First-principles data

formula & space group & system & theory & result \\
\hline
C$_{12}$H$_{12}$AuClF$_6$N$_3$P & P$\bar{1}$ & - & r²SCAN+rVV10 & mean atomic volume 10.3 A^3/atom \\
Co$_2$Ir & C2/m & - & r2SCAN & μ_Ir 0.81 Bohr magnetons \\
Ag$_3$HfTe$_4$ & P$\bar{4}$3m & - & r²SCAN+rVV10 & G 4.4 GPa; modulus of elasticity in tension 12.3 GPa; Poisson's ratio 0.39; ρ 6.65 g/cm3; modulus of hydrostatic compression 18.8 GPa; universal anisotropy index (5G_V/G$_R$ + K$_V$/K$_R$ − 6) 3.0 \\
CaY$_3$Zr$_2$N$_6$ & C2/m & - & r2SCAN & mean Ca Bader volume 11.1 Å^3; mean Y Bader volume 12.9 Å^3; mean Zr Bader volume 11.6 Å^3; mean N Bader volume 15.1 Å^3 \\
Cr$_2$TaSe$_6$ & C2/m & - & r²SCAN+rVV10 & slope of ln(magnetic moment) vs. ln(volume) 0.36; modulus of hydrostatic compression 32.6 GPa \\
ScRhGa$_3$ & Pm$\bar{3}$m & - & r2SCAN & Ga 4p electron count per atom (filled states) 2.1; E$_F$-referenced center of mass of the occupied Ga 4p partial DOS -3.78 eV \\
Ni$_2$Ge$_3$O$_8$ & C2/m & - & r²SCAN+U shifted to the HSE06 gap & long-wavelength refractive index 1.91; ion-clamped dielectric constant 3.65; index of refraction at 589 nm 1.94; birefringence Δn at long wavelengths 0.036; refractive-index anisotropy at 589 nm 0.034; Abbe value 42 \\
BaNiGa2 & Cmcm & - & r2SCAN & B$_0$ 59 GPa \\
Rb$_5$SbO$_5$ & C2 & 121Sb Mössbauer spectroscopy & r2SCAN & isomer shift at Sb nuclei (InSb standard) 6.44 mm/s; Mössbauer quadrupole coupling of antimony -2.48 mm/s; EFG tensor eigenvalue V$_{zz}$ for Sb 5.65 ×10²¹ V/m²; asymmetry parameter of the electric field gradient at Sb 0.54 \\
Ag$_2$GaS$_3$ & Imm2 & - & r2SCAN & ε′(633 nm) 2.7; ε$_2$ at 633 nm 0.84 \\
FeRh$_6$Ga & C2/m & - & r2SCAN & mean atomic volume 13.6 A^3/atom \\
FeHfSbO$_6$ & P4$_2$nm & - & r²SCAN+U & mean Fe Bader volume 7.8 Å^3; mean Hf Bader volume 9.9 Å^3; mean Sb Bader volume 8.9 Å^3; mean O Bader volume 13.0 Å^3 \\
Co3InSn2 & P6/mmm & - & r2SCAN & computed bandgap 0.00 eV \\
Na$_2$MgAlF$_7$ & Imma & - & r2SCAN & modulus of the aluminum nuclear quadrupole coupling e²Qq/h 1.92 MHz; highest NQR transition frequency for Al 0.559 MHz \\
V$_2$Pd$_2$Pt & Cmmm & - & r2SCAN & shortest V–Pd distance 2.66 angstrom; smallest platinum–platinum separation d$_{min}$ 2.72 angstrom \\
MnTiV$_2$O$_6$ & P1 & - & r²SCAN+U & effective density of states at the valence band edge at 300 K 3.4e+20 cm^-3; VB1–VB2 splitting in the spin channel of the VBM 0.06 eV; energy spacing ΔE between the α- and β-spin valence-band tops 0.68 eV \\